Computed values

1. stannite Cu$_{2}$ZnGeTe$_{4}$, non-spin-polarized: hybrid DFT (HSE06) computed min. direct gap 0.58 eV, density 5.86 g cm⁻³ [observed: Cu2ZnGeTe4 (stannite, I-42m): density 6.067 g/cm³ (300 K, X-ray)]